First-principles data

L10 PdPt by GGA-PBEsol (remark: doubtful) -> energy of mixing from Pd and Pt in the Fm-3m structure -32.79 meV/atom
L12 Pd3Pt by GGA-PBE -> energy of mixing from Pd and Pt in the Fm-3m structure -17.27 meV/atom